First-principles data

formula, system, method, remark, result
the reaction Rh(EtCp)(chd)* + O* → Rh(cyclo[C(CHCH3)CHCHCHCH])(chd)* + OH* on Rh(100), "chd: 1,3-cyclohexadiene", rev-vdW-DF2, this method missed its lab check, E_a relative to separately adsorbed reactants 0.87 eV
step CH3OH* + F* → CH3O* + HF* on Mo(321) with a preadsorbed F coverage of 10.8 nm⁻², in-plane cell area 1.11 nm², r2SCAN+rVV10//rev-vdW-DF2, the same calculation in rev-vdW-DF2 missed its lab check on clean surfaces' barriers, E_a relative to separately adsorbed reactants 0.27 eV; activation barrier for the back reaction starting from separately adsorbed products 0.39 eV
"step Al(CH3)2Cl* + ZrCl4* → Al(CH3)2Cl2* + ZrCl3* on ZrAl3(110) (D0_23 structure, Al-terminated)", -, optB88-vdW//rev-vdW-DF2, "the same calculation in rev-vdW-DF2 missed its lab check; the saddle is only one stage's, and another may be higher; DFT didn't follow the whole path", E_a relative to separately adsorbed reactants 1.13 eV
Si2H6* + Cl* ⟶ SiH3SiH2* + HCl* over the Si-terminated tetragonal-phase MoSi2(112) slab precovered with 4.8 Cl atoms per nm², in-plane cell area 1.24 nm², RPBE//rev-vdW-DF2, "the surface itself rearranges; the layer rearranges into a higher form than its reference, and a lower one may exist", "E_a relative to separately adsorbed reactants 1.45 eV; activation barrier for the back reaction starting from separately adsorbed products 0.76 eV; change in transition-state energy from the clean surface, with both energies relative to the gas 1.15 eV"
the reaction RuOF4* + Zn* → RuOF3* + ZnF* on Ru(0001) precovered with 15.7 Zn per nm², 1.02 nm² cell, rev-vdW-DF2, "this method missed its lab check on clean surfaces' barriers; an adsorbed state may be short-lived; the path may rise further; the barrier may be too low, as DFT didn't follow the whole path; a lower minimum lies just before the saddle; only an estimate, as no saddle converged; the top lies below the separated reactants or products", E_a relative to separately adsorbed reactants -0.18 eV
the reaction Ir(cod)* + O* → Ir(cyclo[CH2CH2CHCHCH2CHCHCH])* + OH* on Ir(100), "cod: 1,5-cyclooctadiene", RPBE//rev-vdW-DF2, -, E_a relative to separately adsorbed reactants 1.29 eV